- Ca3Si2O7 (P21/c): r2SCAN computed band gap 5.09 eV
- ordered MgTe₀.₇₅S₀.₂₅ (Pmm2, #25): r²SCAN+rVV10 computed band gap 2.32 eV
- W₈Mg₁₅PbO₄₀ (Cm, #8), start: r²SCAN: GW (G0W0@r²SCAN) computed band gap 3.57 eV
- low-pressure magnesium boronitride: HSE06 computed band gap 2.53 eV
- terbium metaborate (Pbcn, #60): HSE06 (remark: 4f levels left out) computed band gap 7.22 eV
- Ti₂In₂O₇ (Fd3̄m, #227): DD-RSH-CAM with spin-orbit coupling computed band gap 2.65 eV
- Mg₃Te₂Se (Cc, #9): G0W0 with spin-orbit coupling computed band gap 3.85 eV
- Ga₂MgTe₄ (I4̄, #82): an optimally tuned hybrid with spin-orbit coupling computed band gap 2.20 eV
- Co₂Mg₃Nd₄ (P2/m, #10): LDA (remark: 4f levels left out) computed band gap 0.00 eV
- Mn₁₃Ge₂ (C2/m, #12): r2SCAN computed band gap 0.00 eV
- ScMg₆LiO₈ (P4/mmm, #123): DD-r²SCANH computed band gap 7.70 eV
- 3C-carborundum (F4̄3m, #216): HSE06 computed band gap 2.23 eV [measured: band gap = 2.39 eV (3C)]
- PbBe₁₆Si₁₅As₁₆P₁₆ (P1, #1): r²SCANh computed band gap 1.72 eV
- LaIr2O6 (P-31m): HSE06 computed band gap 0.74 eV
- FeTa₄P (P4/mcc, #124): r2SCAN computed band gap 0.00 eV
- ZnTi₃N (Cmcm, #63): r2SCAN computed band gap 0.00 eV